Calculated properties

Within DFT (r2SCAN), CuO7Y4 (space group No. 12) is found to have a magnetic moment of 0.0 μB/atom.
Within hybrid DFT (HSE06), the N 1s core level of ordered Sc0.125Al0.875N (space group No. 8) is found to have a binding energy from the valence band top of 393.57 eV.
Within r²SCAN + spin-orbit coupling, alpha-MgNa2Pb (remark: The undoped crystal's own electrons and holes change the coefficient by 10 μV/K or more up to 10²⁰ per cm³ at 300 K, up to 10²⁰ at 600 K and up to 10²⁰ at 900 K, and the second set's often at heavier doping and lower temperature too. Those values, of which some even have their sign reversed, hang on the overlap, and on giving electrons and holes the same relaxation time. r2SCAN can close a real gap. HSE06 gives these bands no gap) is found to have a undoped conductivity over relaxation time (300 K) of 19 ×10¹⁸ per Ω m s, a undoped conductivity over relaxation time (600 K) of 19 ×10¹⁸ per Ω m s and a undoped conductivity over relaxation time (900 K) of 22 ×10¹⁸ per Ω m s.
Within DFT (r2SCAN), BaPt2S3 (space group No. 92) is found to have a rms displacement along one axis at 0 K (Ba) of 0.047 Å, a rms displacement along one axis at 0 K (Pt) of 0.031 Å and a rms displacement along one axis at 0 K (S) of 0.051 Å.
Within r²SCAN+rVV10, Ag2Al2Te3S (space group C2) is found to have a volume of 28 Å³/atom.
ullmannite-type IrSbSe (space group P213) was studied in DFT (r2SCAN), where its rms displacement along one axis at 0 K (Ir) equals 0.026 Å, its rms displacement along one axis at 0 K (Sb) equals 0.030 Å and its rms displacement along one axis at 0 K (Se) equals 0.035 Å.
Within DFT (r2SCAN), N6Ta2Y3 (space group No. 139) is found to have a computed band gap with spin-orbit coupling of 0.00 eV.
Within DFT (r2SCAN), CsLi2BS3 (space group Pnma) is found to have an electronic permittivity of 3.42, an ionic permittivity of 4.21, a refractive index of 1.85, a birefringence of 0.112, a reflectance below the gap of 0.089 and an electronic polarisability of 17.3 Å³ per formula unit.
AgMgInSe3 (space group Cm) was studied in r²SCAN+rVV10 and r²SCAN (remark: signs depend on the cell's orientation), where its piezoelectric stress coefficient (e31) equals -0.05 C/m², its piezoelectric stress coefficient (e32) equals 0.18 C/m², its piezoelectric stress coefficient (e33) equals -0.17 C/m² and its piezoelectric stress coefficient (e35) equals -0.14 C/m².
Within HSE06 + spin-orbit coupling, conduction electrons in CaF6Ge (space group No. 148) is found to have a highest power factor over relaxation time (300 K) of 3.3 ×10¹⁰ W/(m K² s), a highest power factor over relaxation time (600 K) of 9.2 ×10¹⁰ W/(m K² s) and a highest power factor over relaxation time (900 K) of 16 ×10¹⁰ W/(m K² s).
Within DFT (r2SCAN), wurtzite GaP (space group P63mc) (remark: signs depend on the cell's orientation) is found to have an electrons' part of the Pockels coefficient (r33) of -2.51 pm/V, an electrons' part of the Pockels coefficient (r13) of 0.71 pm/V and an electrons' part of the Pockels coefficient (r51) of 0.68 pm/V.
Rh3Te8 (space group R-3) was studied in PBEsol + spin-orbit coupling, where its superconducting temperature at other mu star (0.10) equals 0.53 K and its superconducting temperature at other mu star (0.16) equals 0.00 K.
Within DFT (r2SCAN), Fe3GeZr2 (space group No. 194) is found to have a rms displacement along one axis at 298 K (Zr) of 0.066 Å, a rms displacement along one axis at 298 K (Fe) of 0.064 Å and a rms displacement along one axis at 298 K (Ge) of 0.066 Å.
Within r²SCAN+U and HSE06, Mg3Ni3PdO8 (space group R-3m) is found to have a strongest infrared line of 415 cm-1, a strongest infrared line's intensity of 2872 km/mol, a total infrared intensity of 7613 km/mol and a highest polar longitudinal frequency of 669 cm-1.
LaRh2Si2 (space group I4/mmm) was studied in DFT (r2SCAN), where its electron phonon coupling lambda equals 0.43, its three lowest branches share of lambda equals 32 %, its superconducting temperature equals 0.58 K, its superconducting temperature anisotropic equals 0.94 K, its superconducting temperature by McMillan's formula equals 0.69 K and its superconducting temperature by Allen and Dynes formula equals 0.71 K.
Ba2GeTe4 (space group No. 40) was studied in r²SCAN+rVV10 (remark: without LO-TO splitting), where its highest zone-center phonon equals 225 cm-1.